Calculated properties

| crystal | symmetry | case | method | result |
|---|---|---|---|---|
| Al3Ir | P6_3/mmc | (21-30) face | r²SCAN | surface energy per unit area 1.4 J m⁻² |
| RuRb4O4 | C2/m | - | r²SCAN | calculated Eg (direct) 0.79 eV |
| In2Hg2Te | R-3m | (01-15) face | r2SCAN+rVV10 | electron work function 4.1 eV |
| WIn7Mg16Cu8Se32 | P1 | - | r2SCAN+rVV10 | modulus of rigidity 16 GPa; Young's modulus E 43 GPa |